Simulation summary

Within HISS, the (10-11) surface plane of Cr$_{6}$W$_{7}$ [R-3m] (12.4 Å thick) is found to have an electronic DOS in a window of about ±0.2 eV centered on the Fermi energy of 0.638 states/eV per atom. A neutral Ni vacancy (4-fold site) in Ni$_{2}$Sb$_{2}$Sr [P4/nmm] (calculated in a cell of 30 atoms) was studied in PBEsol, where its electronic DOS in a window of about ±0.4 eV centered on the Fermi energy equals 0.578 states/eV per atom. The (100) surface plane of AuBaSn [Imm2] (7.4 Å thick) was studied in PBEsol, where its electronic DOS in a window of about ±0.2 eV centered on the Fermi energy equals 0.610 states/eV per atom. Within PBEsol, an As-on-Ge substitution in GeSi$_{3}$VW [P4mm] (on 1 of 4 sublattice sites) is found to have an electronic DOS in a window of about ±0.4 eV centered on the Fermi energy of 0.305 states/eV per atom. Sc6As2S [C2/m] was studied in r²SCAN+rVV10, where its formation enthalpy equals -1.26 eV per atom. A Ga-on-Zn substitution in Sn$_{2}$SrZn [P2$_{1}$/m] (with 12.5% gallium) was studied in HSE06, where its electronic DOS in a window of about ±0.4 eV centered on the Fermi energy equals 0.224 states/eV per atom. Co substituting for Ni in Zr2NiAl8 [P4/mmm] (1 in 4) was studied in LDA (remark: doubtful: it includes the strain energy of another functional's geometry), where its ΔE$_{sub}$ equals -0.23 eV. A nanosheet of GeNi$_{5}$S$_{2}$ [I4/mmm] (layer count 2) was studied in LDA (VWN), where its electronic DOS in a window of about ±0.2 eV centered on the Fermi energy equals 0.614 states/eV per atom. Within MACE-MPA-0 (machine-learned potential), FeGaIrMn [F-43m] is found to have a V/N of 13.6 Å³ per atom. The (010) surface of CdZn4Te5 [Cm] (8.7 Å film) was studied in SCAN+rVV10, where its theoretical E$_{g}$^dir equals 1.960 eV. Within SOGGA, an Au-on-Hg substitution (site 1 of 3) in BeHg$_{5}$Te$_{6}$ [Cm] (on 1 of 15 sublattice sites) is found to have a ΔE$_{sub}$ of 0.63 eV. Within BEEF-vdW, a neutral Sb vacancy in InGa3As3Sb [R3m] (32-atom cell) is found to have an electronic DOS in a window of about ±0.4 eV centered on the Fermi energy of 0.141 states/eV per atom. Hf$_{2}$O$_{8}$SiSn [Imm2] was studied in r2SCAN, where its m$_{e}$* equals 0.44 m_e. TaMo3Se8 [Pmm2] was studied in r2SCAN, where its electronic DOS in a window of about ±0.4 eV centered on the Fermi energy equals 0.292 states/eV per atom. Within vdW-DF2, a nanosheet of Br$_{2}$FY [Immm] (layer count 2) is found to have an electron affinity χ of 4.08 eV. A S-on-As substitution (site 2 of 5) in Al$_{5}$As$_{5}$InSb [Pm] (on 1 of 20 sublattice sites) was studied in PBEsol+D3(BJ) (remark: doubtful: it includes the strain energy of another functional's geometry), where its ΔE$_{sub}$ equals -0.16 eV.